Task: estimate the r2SCAN result for interstitial O in amorphous In-Ga-Zn-O with an In:Ga:Zn atomic ratio of 1:1:2 (charge 0, as a peroxide ion, with O bonded to Ga at 1.97 Å, Ga at 2.05 Å, and O bonded to Ga at 1.92 Å, Zn at 1.95 Å) (remark: a learned potential made the glass).
Answer: d(O–O) 1.469 Å, highest defect-mode frequency in the harmonic, fixed-host approximation 908 1/cm and mean QTAIM charge of those O atoms -0.71 e

Task: estimate the rev-vdW-DF2 with HSE06 band edges result for N-site As (As_N) in sinoite (disilicon dinitride oxide) (atoms exchanged with reservoirs of the pure elements) (remark: not converged with the cell's size; not checked against measurements).
Answer: defect formation energy at mid-gap 4.75 eV and lowest-formation-energy charge state at midgap 0.00 e

Q: What does RPBE//rev-vdW-DF2 give for the reaction CH4* → CH3* + H* on Rh(111) precovered with 7.9 CH3 per nm² (slab area 1.01 × 10⁻¹⁴ cm² per cell) (remark: the layer rearranges into a higher form than its reference, and a lower one may exist; the barrier may be too high, as the path starts above the reactants' lowest state; the search may have missed a lower arrangement of the layer)?
A: The reverse activation barrier from the separately adsorbed products is 0.35 eV.

Q: What does transition-state theory on RPBE//r2SCAN+rVV10 give for the reaction Sb (adatom) + As (top layer) → Sb (top layer) + As (adatom) (an adatom's exchange into the top layer) on clean (110) face of InAs (slab model with a 1.57 nm² lateral cell) (remark: not checked against measurements; a lower path may exist)?
A: The log10 of the rate constant in s⁻¹ at 400 °C is 5.9, the log10 of the rate constant in s⁻¹ at 550 °C is 7.1 and the log10 of the rate constant in s⁻¹ at 700 °C is 7.9.

Task: estimate the PBE0-D3(BJ)//ωB97X-D3(BJ) result for gaseous Ga(NHMe)3 (name: tris(methylamido)gallium) (remark: not checked against measurements).
Answer: adiabatic ionisation energy 7.68 eV

Task: estimate the CCSD(T)//PBE0-D3(BJ) result for the gas-phase reaction TaH5 → TaH4 + H (remark: not checked against measurements; the program warned about an electronic state).
Answer: reaction enthalpy for bond cleavage at 298 K 263.8 kJ/mol

Q: What does transition-state theory on ωB97M-V//r2SCAN+rVV10 give for the reaction O-H* + Hf(OtBu)4 → O-Hf(OtBu)3* + tBuOH (first ligand exchange) on hydroxylated α-Al2O3 substrate, (0001) face, bridging OH site density 15.3 nm⁻² (slab model with a 1.37 nm² lateral cell) (remark: r2SCAN+rVV10 missed its lab check on barriers; crowded by its periodic images)?
A: The log10[k(100 °C)/s⁻¹], starting from the adsorbed state is 7.5, the log10[k(200 °C)/s⁻¹], starting from the adsorbed state is 8.6, the log10[k(300 °C)/s⁻¹], starting from the adsorbed state is 9.4 and the log10[k(400 °C)/s⁻¹], starting from the adsorbed state is 9.9.

Q: What does a collision-limit estimate on r2SCAN-D4//PBE0-D3(BJ) with Lindemann falloff give for the gas-phase reaction CH2NCCH → CHCNCH + H (remark: not checked against measurements)?
A: The upper bound on the rate constant as log10(k/s⁻¹), 300 °C, 100 Pa N2 is -19.3.